Calculated properties

Calculations on Zn/La co-doped SrZrO3 perovskite (1 Zn replacing Zr and 2 La replacing Sr per 8 f.u.) (lowest arrangement found, stress-free, space group P1, pseudocubic axes a ≤ b ≤ c, single domain at 0 K and fixed strain) with r²SCAN+rVV10 with PBEsol's Born charges and ε∞ (remark: this method missed its lab check; the cell is polar, so this may be a frozen ferroelectric's response) yield an average static dielectric constant of 32.3, a static k-value in the a direction of 32.8, a b-axis static dielectric constant of 31.9 and a static k value in the c direction of 32.2.
Calculations on a free-standing 1.62 nm thick (10-10) film of NbSi2 (P6222) (23 atomic layers, both faces Si-terminated and cut 0.66 Å above the next Si layer) with PBEsol on rescaled r²SCAN geometries yield a g(E_F), electronic density of states per atom at the Fermi level of 0.537 states/(eV atom).
With r²SCAN on r²SCAN+rVV10 geometries, we obtain for a surface O atom (bonded to H and 3 La; 0.5 Å above the adsorbate-free surface's top heavy atom) beside reacted HF (split into F (on La) and H (on O)) on bare hexagonal La2O3(0001) (coverage 0.83 per nm²) (remark: other products may be lower; a little less sure, as it converged slowly) a Bader charge of O with the core hole (hole charge included) of -0.83 e.
Calculations on the aqueous speciation reaction [WO2(C2H3O2)(OH)(H2O)2] + C2H4O2 = [WO2(C2H4O2)2(OH)2] + H2O (ligand, in any protonation state: acetate) with PBE0-D3(BJ)/SMD//B3LYP-D4 with no outer waters (remark: not checked against measurements, and ωB97M-V/SMD's mean absolute error on binding constants is 9.3 log units) yield a base-10 logarithm of the equilibrium constant at 25 °C of -1.0.
With rev-vdW-DF2 on r²SCAN+rVV10 geometries, we obtain for the reaction Se-Se + HBr → Se-Br + H-Se of one molecule with one Se-Se bond in GeSe2 glass (at one 2.36 Å bond picked as typical, with the attacked Se bonded to 1 Ge and 1 Se, and the leaving Se to 1 Se and 1 Ge at an angle of 101° to the bond) (remark: barely checked against measurements; a learned potential made the glass; other bonds change too; probably about 0.2 eV too low, to judge by coupled cluster on molecules) a relative TS energy ΔE_TS (w.r.t. the gas-phase reactant and guest-free glass) of 0.75 eV and an energy barrier relative to the most stable pre-reaction complex at the bond of 1.03 eV.
Calculations on the reaction CHCHCHCHCHCCHCH* → CHCHCHCHCCHCH* + CH* on Al/Cu-terminated η2-CuAl(001) (axes b < c < a) with r²SCAN+rVV10//rev-vdW-DF2 (remark: not checked against measurements) yield an energy change of the surface reaction, each species adsorbed on its own of 0.20 eV.
With r²SCAN+rVV10, we obtain for the clean Nb(110) surface after uptake of 9.8 Br atoms/nm² (0.92 nm² cell) (remark: from a provisional projection) a mean ICOHP of the intact Nb–Nb back bonds before modification, for surface Nb bonded to 3 Br of the added atoms of -2.13 eV and a bond-averaged ICOHP for intact back bonds from surface Nb with 3 added Br to neighboring Nb, after modification of -1.81 eV.
Calculations on the reaction Ir(C2H4)2* → Ir(C2H4)* + C2H4* on Ir(100) with rev-vdW-DF2 (remark: this method missed its lab check; a bond is so stretched that an adsorbate may be little more than its pieces) yield an intrinsic activation energy of the surface step, from the adsorbed reactant of 0.19 eV.
With rev-vdW-DF2, we obtain for a bilayer of GaSe-type Ga2SeTe (Se-Ga-Ga-Te from the bottom) sliding from AbbA BccB to AbbA CaaC stacking (sites lettered from the bottom, anions in capitals) (remark: not checked against measurements; sensitive to the choice of valence shells) an interlayer binding energy (in AbbA BccB stacking) of 16.01 meV/Å², a sliding barrier (out of AbbA BccB stacking) of 20.72 meV per unit cell, a sliding barrier per area (out of AbbA BccB stacking) of 1.537 meV/Å², a sliding barrier (out of AbbA CaaC stacking) of 13.47 meV per unit cell and a peak interlayer shear stress (out of AbbA BccB stacking) of 327 MPa.
With RPBE//r²SCAN+rVV10, we obtain for the reaction Hf(NMe2)3* + F* → Hf vacancy + HfF(NMe2)3(g) at a top Hf atom (originally bonded to 6 F) on amorphous HfOF2 (1.39 nm² cell) (remark: not checked against measurements; one site of one small amorphous model) a desorption energy (E_des) of the etch product of -1.31 eV.
Calculations on Al(CH3)2 adsorbed on Al-terminated Al3Ta(110) precovered with 3.6 N(CH3)2 per nm² (1.4 nm² cell) with rev-vdW-DF2 (remark: this method missed its lab check on clean surfaces; the layer rearranges into a higher form than its reference, and a lower one may exist) yield a formation energy referenced to solid Al and gas-phase CH4 and H2 of 0.84 eV and a ΔΔE_ads vs. clean surface (positive = weaker binding) of 0.16 eV.
Calculations on a free-standing (111) film of 10 cation layers cut from polar orthorhombic (Pca21) HfO2 (polar axis c, with 1 × (F⁻ added on the positive face and O replaced by F on the negative face) per 45 Å² cell) with r²SCAN+rVV10 (remark: not checked against measurements) yield a cation interlayer relaxation Δd_7,8 vs. bulk (counted from the P+ surface) of 0.0 %, a cation interlayer relaxation Δd_8,9 vs. bulk (counted from the P+ surface) of 0.2 % and a cation interlayer relaxation Δd_9,10 vs. bulk (counted from the P+ surface) of -0.4 %.
With LAK with a full core hole on r²SCAN geometries, we obtain for an O atom (neighbours In at 2.07 Å (which has 5 O), In at 2.10 Å (6 O), In at 2.10 Å (5 O)) in amorphous In-Ga-Zn oxide (In:Ga:Zn = 3:1:1) (defect-free, quenched sample 5, 1 eV broadening, energy scale calibrated to ZnO's measured peak) (remark: not checked against measurements; a learned potential made the glass) an oxygen K-edge photoabsorption cross section at peak 1 of 5 of 0.76 Mb, a maximum cross-section σ_max of O K-edge absorption peak 2 of 5 of 0.71 Mb, a σ_abs at the 3rd of 5 O K-edge peaks of 0.66 Mb, an O K-edge XAS intensity at the top of peak 4 of 5 (as a cross section) of 0.40 Mb and an O K-edge XAS intensity at the top of peak 5 of 5 (as a cross section) of 0.38 Mb.
Calculations on the Zn–Li complex (ZnGa–LiZn) in ZnGaInO4 (No. 10) (Ga and Zn ordered in rows, charge -1, spin 1/2, about C1 symmetry, nucleus: Ga with 4 O at 1.83 to 1.88 Å, 2.65 Å from the atom with the most spin) with DFT-HSE06 yield a C_Q(⁶⁹Ga) of 13.0 MHz, a quadrupolar asymmetry parameter η_Q of 0.75, a N↑ − N↓ in the atom's Voronoi cell of -0.003 electrons, a site-projected net spin of s character (PAW sphere) of -0.002 electrons, a p contribution to the site's PAW-sphere spin magnetisation of -0.004 electrons and a d contribution to the site's PAW-sphere spin magnetisation of 0.001 electrons.
With r²SCAN + defect scattering theory, we obtain for Al on Si's site near Si on Co's site in CoSi2 (No. 225) (remark: not checked against measurements) a dρ_0/dc (c → 0) of 7.04 μΩ cm per at.%.
With r²SCAN+rVV10, we obtain for hydroxylated α-Al2O3(1-102), with 4.1 terminal OH and 4.1 bridging OH per nm², after replacing 8.2 OH per nm² by Cl (1.22 nm² cell) (remark: a rebuilt layer, which a real surface needn't reach; the starting surface has a lower form) a mean net atomic charge (Bader) of added Cl with 2 Al neighbours of -0.83 e and an average Cl–Al bond length of added Cl bonded to 2 Al of 2.343 angstrom.
Calculations on outward diffusion of Cl at the Al/Rh-terminated RhAl(110) surface (1.3 Cl atoms/nm², from its most stable site 2.15 to 4.3 Å deep to that on the surface) with rev-vdW-DF2 (remark: not checked against measurements; the saddle leads to a state with a displaced host atom; not the effective barrier, as the route passes a lower minimum that would trap the atom) yield an energy of the saddle point relative to the starting site, without zero-point energy of 0.03 eV.
With DFT-HSE06, we obtain for Ce on the B site (CeB) in cubic BAs a d_min(Ce–As), q = 0 of 2.60 angstrom and an off-center distance of the Ce dopant, charge state 0 of 0.95 angstrom.
With LAK on r²SCAN geometries, we obtain for a Zn atom (bonded to 5 O; to 4 O without the defect; 3.43 Å from the defect) at interstitial H (charge +1; as a hydroxyl; nearest metals Ga at 2.4 Å, Ga at 2.8 Å, Ga at 2.8 Å, Zn at 2.8 Å and Ga at 2.9 Å) in a-In–Ga–Zn–O with cation ratio In:Ga:Zn = 1:2:1 (remark: such values missed their lab check; a learned potential made the glass; includes a lasting rearrangement of the glass) a ⁶⁷Zn NMR quadrupolar coupling parameter C_Q of 27.4 MHz.
With r²SCAN on r²SCAN+rVV10 geometries, we obtain for the reaction Si-O + H2O → Si-OH + H-O of one molecule with one Si-O bond in TiSi2O6 glass (at one 1.61 Å bond picked as typical, with the attacked Si bonded to 4 O, and the leaving O to 2 Si at an angle of 155° to the bond) (remark: barely checked against measurements; a learned potential made the glass; other bonds change too; probably about 0.2 eV too low, to judge by coupled cluster on molecules; the search is unsure in glasses with a metal; includes the molecule's move from another atom, where it may react more easily) an energy barrier relative to the most stable pre-reaction complex at the bond of 1.75 eV.
With HSE06 on r²SCAN geometries, we obtain for an In atom (bonded to 5 O and 1 H; to 5 O without the defect; 1.92 Å from the defect) at interstitial H (charge -1; as H on metal; nearest metals Zn at 1.7 Å, In at 1.9 Å, Zn at 2.9 Å, Zn at 3.3 Å and Zn at 3.4 Å) in amorphous In-Zn oxide (In:Zn = 1:1) (remark: such values missed their lab check, which had only other elements; a learned potential made the glass; usually not the lowest form at this charge; includes a lasting rearrangement of the glass) a ¹¹⁵In quadrupolar coupling constant C_Q of 265 MHz.
Calculations on the second intermediate in the aqueous cleavage of the Si-Ge bond of Si(GeH3)(OH)2-GeH3 (a cluster model of SiGe) by F⁻ (no further explicit waters, etchant at 1 mol/L, associative path; at this point: with the bond broken and a new group on the center) with B3LYP-D4/C-PCM yield a Si–Ge distance to the leaving group of 4.135 angstrom, a Si–F distance to the incoming group of 1.632 angstrom and a ∠(new bond, bond to LG) of 98 degrees.
Calculations on a Si atom (bonded to 3 C at 1.86 to 1.88 Å; 2.7 Å from the defect's centre; 0.9 Å into the 4H-SiC from the interface at the Si face (0001) of 4H-SiC) at interstitial H (charge 0; spin moment 1 μB; 1.2 Å into the amorphous SiO2 from the interface at the Si face (0001) of 4H-SiC) in a stack of SiO2 on polar 4H-SiC surfaces with HSE06 ΔSCF (remark: atoms' shifts narrowly missed their lab check; one small model of the interface; the mean of any spin-split line; the frozen core made Si's shifts 12% too large in test molecules) yield a Si 2p core-level shift (CLS) referenced to the same atom in the defect-free cell of -0.39 eV.
With DFT-r2SCAN, we obtain for interstitial H in amorphous Sn-Zn-O with an Sn/Zn atomic ratio of 2/1 (Fermi level at the conduction band minimum, against ½H2) (remark: a learned potential made the glass; not checked against measurements; some of its traps are shallow in r2SCAN, and may ionise in a larger cell) a standard deviation of the formation energy over sites, charge state -1 of 0.55 eV.
Calculations on the surface reaction Si3H8(ads) + F(ads) → SiH3SiH2SiH2(ads) + HF(ads) on Si-terminated HfSi(210) (lattice parameters b < c < a) with r²SCAN+rVV10//rev-vdW-DF2 (remark: not checked against measurements; an adsorbate has partly split) yield an energy change of the surface reaction, each species adsorbed on its own of 1.08 eV.
With HSE06//r²SCAN+rVV10, we obtain for the reaction H2O(g) → O(surface) + H2(g) on H-passivated Ge(100)-(2×1), one H per dimer atom, with 6.3 O per nm² adsorbed (1.28 nm² cell) (remark: r2SCAN+rVV10 missed its lab check on metals; a rebuilt layer, which a real surface needn't reach) a mean energy change of the reaction on going from zero to this coverage of 0.04 eV.
With PBEsol on HSE06 geometries, we obtain for the Zr–Mg complex (ZrAl–MgAl) in wurtzite AlN (No. 186) (charge -1, spin 1/2, about Cs symmetry) a total spin-up minus spin-down population of the Al atoms of 0.20 electrons, a total spin-up minus spin-down population of the Mg atoms of 0.02 electrons, a total spin-up minus spin-down population of the N atoms of 0.24 electrons and a total spin-up minus spin-down population of the Zr atoms of 0.54 electrons.
With DFT-r2SCAN, we obtain for a vacant C site at the C-core 90° Shockley partial on the (0001) plane of SiC (No. 186) (4H polytype, Burgers vector 1/3⟨1-100⟩, line along ⟨11-20⟩, glide plane (0001), core structure: glide set, with the single-period reconstruction, one defect per 12.3 Å of line) (remark: this method missed its lab check in Si; may include the metastable core's own relaxation) a dislocation binding energy with the Fermi level at the middle of the band gap, positive if attractive, defect charge +2 in the bulk and 0 at the dislocation core of 4.23 eV, a segregation energy to the dislocation for charge state +2, sign chosen so that positive means attraction of 2.13 eV and a segregation energy to the dislocation for charge state 0, sign chosen so that positive means attraction of 4.29 eV.
With LAK on r²SCAN geometries, we obtain for an O atom (bonded to 2 Ga and 1 Zn; 3.45 Å from the defect) at an O vacancy with one H 4.0 Å away (charge -1; as H on metal; the missing O was bonded to 1 Ga and 2 Zn; the metals nearest to the vacant site are Zn at 1.4 Å, Zn at 1.7 Å, Ga at 2.1 Å, Ga at 3.1 Å and Zn at 3.2 Å) in non-crystalline Ga-Zn oxide of metal composition Ga:Zn = 1:2 (remark: such values missed their lab check; a learned potential made the glass; metals trap two of the electrons, and in HSE06 such forms are almost never as stable as charge +1) a ¹⁷O QCC (C_Q) of 4.88 MHz.
With DFT-PBEsol, we obtain for the band of the O-H stretch of weakly hydrogen-bonded OH bonded to Si (one mode per cell) at the reacting site after the step O-SiMe3* + AlMe2(OiPr) → O-AlMe(OiPr)* + SiMe4 (earlier: SiMe3(NMe2) binds at O-H and loses NMe2 as HNMe2) on hydroxylated α-cristobalite SiO2(101) (single silanols, 4.9 OH/nm²) (1.6 nm² cell) (remark: not checked against measurements; the product may have lower forms) a per-cell infrared absorption intensity for light polarized normal to the surface of 18 km/mol.
With CCSD(T)//ωB97X-D3(BJ), we obtain for the gas-phase oxidative addition Ir(C2H4)Cp + CH4 → IrH(C2H4)(CH3)Cp (remark: the same calculation in ωB97M-V missed its lab check on activation energies; its basis overbinds saddles with such heavy atoms, so the barrier is probably too low) a ΔH_TS (298 K, singlet, step 2 of 2, vs. separated reactants) of -35.9 kJ mol⁻¹.
With DFT-HSE06, we obtain for the F–Cl complex (FO–ClO) in m-ZrO2 (charge +1, spin 1/2, on the O site with 3 Zr at a mean 2.09 Å and the O site with 3 Zr at a mean 2.09 Å, about C1 symmetry, nucleus: F with 3 Zr at 2.17 to 2.30 Å, part of the defect, 2.3 Å from the atom with the most spin) (remark: in a test radical the isotropic part was over 25% off the all-electron value) a ¹⁹F isotropic hfc constant of 6.86 MHz and an anisotropic ¹⁹F hyperfine constant b (A∥ = a + 2b) of 17.0 MHz.